Computed values

[MACE-MPA-0 (machine-learned potential)] BaSrSb4O12 (space group P2/m), -2.25% biaxial strain in the (001) plane: energy relative to the unstrained cell = 13.68 meV/atom, mean in-plane stress, positive in tension = -6.249 GPa